Within DFT-HSE06, CaV2TcO8 (C2/m) is found to have a formation energy per atom of -2.42 eV atom⁻¹.
Within r2SCAN+U, trigonal MnTi2GeO6 (P-3, #147) is found to have a formation energy per atom of -2.65 eV atom⁻¹.
Within DFT-r2SCAN, tetragonal Ti4MoN4 (I4/m, #87) is found to have a shear modulus of 177 GPa and an E of 436 GPa.
Within DFT-HSE06, orthorhombic Ni2PtO4 (Cmmm, #65) is found to have a formation energy per atom of -1.04 eV atom⁻¹.
monoclinic FeInIrS5 (P2/m, #10) was studied in r2SCAN+rVV10, where its total magnetic moment per atom equals 0.00 μ_B/atom.
tetragonal Hg2GeSiAs4 (I-4, #82) was studied in r2SCAN+rVV10, where its mass density equals 6.81 g/cm3, its formation energy ΔEcp relative to the most competing phases equals 43 meV per atom, its cohesive energy of the solid equals 2.84 eV atom⁻¹ and its N(EF) equals 0.00 per eV per atom.
Within DFT-HSE06, monoclinic Ca2MgZnAs2Cl2 (P21/m, #11) is found to have a calculated E_gap of 1.97 eV.
Within HSEsol, orthorhombic Cs2RbNbSe4 (P212121, #19) is found to have a calculated E_gap of 2.89 eV.
Within DFT-r2SCAN, tetragonal Mn4Rh2IrPt(213) surface (I4/mmm, #139) is found to have a surface energy of 2.26 J m⁻².
tetragonal SrZnO (P4/nmm, #129) was studied in DFT-r2SCAN, where its mass density equals 5.50 g/cm3, its formation energy ΔEcp relative to the most competing phases equals 92 meV per atom, its cohesive energy of the solid equals 3.94 eV atom⁻¹ and its N(EF) equals 0.10 per eV per atom.
Within diffusion Monte Carlo on cohesion (with LDA's fixed nodes, against r2SCAN), Zr3O3N2 (Cmcm) is found to have a change in cohesive energy on going from DFT to diffusion QMC of 0.22 eV atom⁻¹.
Within r2SCAN+rVV10, monoclinic Sc3AsSe6 (C2/c, #15) is found to have a formation energy per atom of -1.49 eV atom⁻¹.
BaV13O18 (R-3) was studied in DFT-HSE06, where its elastic modulus E at the HSE06 level equals 206 GPa, its G_HSE06 equals 80 GPa and its bulk modulus B equals 156 GPa.
orthorhombic Mn3FeTiN4(100) surface (Cmm2, #35) was studied in DFT-r2SCAN (remark: perhaps lowered by a distortion), where its surface energy equals 1.29 J m⁻².
BaSrGe4 (P-3m1) was studied in DFT-r2SCAN, where its mass density equals 5.37 g/cm3, its formation energy ΔEcp relative to the most competing phases equals 15 meV per atom, its cohesive energy of the solid equals 3.81 eV atom⁻¹ and its N(EF) equals 0.09 per eV per atom.
monoclinic MgSc2S4 (C2/m, #12) was studied in DFT-r2SCAN, where its mass density equals 2.81 g/cm3, its formation energy ΔEcp relative to the most competing phases equals 29 meV per atom and its cohesive energy of the solid equals 5.12 eV atom⁻¹.